Calculated properties

Compound & Case & Method & Result \\
\hline
initially adsorbate-free Al(111) slab with F added at an areal density of 29.0 nm⁻² & recoil ejection of Al from the surface, kick along the outward normal to the Al atom, which has 6 Al-F and 3 Al-Al bonds to the surface and lies 0.98 Å below the highest atom, 0.83 nm² cell at 0 K, one trajectory after a recoil of 22.91 eV & r2SCAN molecular dynamics & elevation of Al relative to its starting height at an elapsed time of 35.24 fs 3.58 Å; elevation of Al relative to its starting height at an elapsed time of 41.44 fs 4.02 Å; elevation of Al relative to its starting height at an elapsed time of 49.55 fs 4.56 Å; elevation of Al relative to its starting height at an elapsed time of 56.92 fs 5.00 Å; elevation of Al relative to its starting height at an elapsed time of 66.52 fs 5.54 Å \\
AlN(0001) partially F-terminated, 3 F to every 4 top-layer Al & recoil ejection of Al from the surface, θ = 0° kick along the outward normal to Al, 18.23 eV, anchored by 3 Al-N and 2 Al-F bonds, 1.69 Å below the highest atom, 1.00 nm² cell, 0 K, single trajectory & r2SCAN molecular dynamics & elevation of Al relative to its starting height at an elapsed time of 4.78 fs 0.54 Å; elevation of Al relative to its starting height at an elapsed time of 9.96 fs 1.07 Å; elevation of Al relative to its starting height at an elapsed time of 14.83 fs 1.52 Å; elevation of Al relative to its starting height at an elapsed time of 21.13 fs 2.06 Å; elevation of Al relative to its starting height at an elapsed time of 26.78 fs 2.50 Å; elevation of Al relative to its starting height at an elapsed time of 34.02 fs 3.04 Å \\